Simulation summary

| formula | symmetry | theory | result |
|---|---|---|---|
| cubic AlCuGe | F-43m, cubic | optB86b-vdW | density of states within about 0.4 eV of the Fermi energy 0.264 states/eV per atom |
| triclinic Li2HPS4 | P1, triclinic | LDA | direction-averaged hole mass m_h (harmonic mean) 1.490 m0 |